First-principles data

Formula	Symmetry	Case	Method	Result	lab value
orthorhombic AgGaTeSe	I2₁2₁2₁	-	r2SCAN+rVV10	crystal density 5.86 g/cm³; energy above the lowest-energy combination of other phases 15 meV/atom; cohesive energy 3.25 eV per atom	-
hexagonal K₆CdTe₄	P6₃mc	-	r2SCAN+rVV10	crystal density 3.29 g/cm³; energy above the lowest-energy combination of other phases -29 meV/atom; cohesive energy 2.69 eV per atom	-
rhombohedral ZnSbAs	R3m	-	r²SCAN	ratio of the second-largest to the largest principal plasma energy 0.87; α_sol (flat surface) 26 %; luminous transmittance in daylight (10 nm film) 14 %; Q_LSP (−ε′/ε″) at 633 nm 0.55; optical reflectance for 633 nm light 70 %; reflectivity difference ΔR between polarisations at λ = 633 nm 12 points	-
orthorhombic Nb₂C	Pbcn	(010) surface	r²SCAN	E_vac − EF 3.33 eV	-
ZB InAs	-	(331) surface	r2SCAN+rVV10	γ_surf 0.89 J/m^2	InAs (F-43m): surface energy = 0.43 J/m² (single crystal, (110) face, indentation)
monoclinic MgBe₂Se₃	Cc	-	r²SCAN	crystal density 3.88 g/cm³; energy above the lowest-energy combination of other phases 51 meV/atom; cohesive energy 3.88 eV per atom	-
rhombohedral CsLaTe₂	R3̄m	-	r2SCAN's bands fitted to HSE06's (with spin-orbit coupling)	Eg used (HSE06+SOC) 1.91 eV	-
tetragonal AgZn₂GaSe₄	I4̄2m	(102) surface	r²SCAN	ionization potential (IP) 5.82 eV	-